Calculated properties

r2SCAN+rVV10 with HSE06 band edges predicts that a film of rhombohedral GeSb2Te4 (0001) on cubic LaAlO3 (110) has a hole barrier from GeSb2Te4 into LaAlO3 of 2.57 eV.
r2SCAN+rVV10 with HSE06 band edges gives I41/a HfGeO4(001) on P21 HfZrO4(001) [ferroelectric hafnia (100)] a hole barrier from HfGeO4 into HfZrO4 of -0.50 eV and an electron barrier from HfZrO4 into HfGeO4 of 0.03 eV.
r2SCAN+rVV10 with HSE06 band edges predicts that Fdd2 Au2O3(100) on P-3m1 HfSe2(0001) has a hole barrier from Au2O3 into HfSe2 of -0.66 eV and an electron barrier from HfSe2 into Au2O3 of 0.84 eV.
r2SCAN+rVV10 with HSE06 band edges gives a film of triclinic In4Sn3O12 (01-1) on cubic ZrO2 (111) a hole barrier from In4Sn3O12 into ZrO2 of -0.36 eV and an electron barrier from ZrO2 into In4Sn3O12 of -2.57 eV.